Simulation summary

cubic Y2O3 in Ia-3, Al on Y's site next to interstitial O, charge -2, on the Y site with 6 O at 2.25 to 2.33 Å by DFT (r2SCAN) (remark: such values missed their lab check, which had only other elements) => average initial-state Y 3d core-level shift (CLS, binding-energy scale) from pristine bulk for 2 atoms in the shell 2.6 Å from the defect center, lower in value of the shell's 2 environments -0.46 eV, initial-state ΔE$_B$(Y 3d) w.r.t. perfect crystal (one atom at r = 2.6 Å from defect center, higher-valued of 2 site types at this r) -0.32 eV, initial-state Y 3d BE shift vs. pristine bulk (one atom, 3.8 Å from defect center) -0.59 eV, initial-state Y 3d BE shift vs. pristine bulk (one atom, 3.9 Å from defect center) -0.60 eV, initial-state Y 3d BE shift vs. pristine bulk (one atom, 5.1 Å from defect center) -0.76 eV